{"formula": "isolated Si⁰–Pd⁰ atom pair", "case": "lowest-lying electronic state obtained", "xc": "scalar-relativistic r2SCAN", "energy of the next electron configuration found above the lowest (0.35 Å apart) [eV]": 0.10, "energy of the next electron configuration found above the lowest (0.4 Å apart) [eV]": 0.32, "energy of the next electron configuration found above the lowest (0.45 Å apart) [eV]": 0.21, "energy of the next electron configuration found above the lowest (0.5 Å apart) [eV]": 0.29, "energy of the next electron configuration found above the lowest (0.6 Å apart) [eV]": 0.99, "energy of the next electron configuration found above the lowest (0.7 Å apart) [eV]": 0.08}
{"formula": "a (111) superlattice of perovskite SrTiO3 and BaTiO3", "case": "2 and 2 cation planes in turn, stress-free, space group Cm, pseudocubic axes a ≤ b ≤ c", "xc": "DFT (PBEsol)", "remark": "not checked against measurements; the cell is polar, so this may be a frozen ferroelectric's response; omits the quantum motion that keeps real SrTiO3 non-polar", "ionic polarization from formal charges [μC/cm²]": 19.2}
{"formula": "reaction Ir(cyclo[CCH2CH2CHCHCH2CH2CH])(MeCp)* → Ir(MeCp)* + cyclo[CCH2CH2CHCHCH2CH2CH]* on Ir(111)", "xc": "optB88-vdW//rev-vdW-DF2", "remark": "the same calculation in rev-vdW-DF2 missed its lab check; only an estimate, as no saddle converged", "activation barrier from the adsorbed reactant [eV]": 1.72}
{"formula": "titanium-doped tetragonal-phase Hf0.5Zr0.5O2 (P42/nmc), doping level 12.5% of cation sites", "case": "in-plane lattice fixed to the polar phase's (001) plane at +2% biaxial strain, most stable orientation of this phase, one Hf14Zr14Ti4O64 special quasirandom structure", "xc": "r2SCAN+rVV10", "remark": "this method missed its lab check; the tetragonal cell is distorted, and is tetragonal only on average", "mean static permittivity (at fixed strain)": 36.6, "static permittivity normal to the film (at fixed strain, with its fourfold axis in the film's plane)": 42.2, "lowest principal static permittivity (at fixed strain)": 19.0, "middle principal static permittivity (at fixed strain)": 41.5, "highest principal static permittivity (at fixed strain)": 49.3}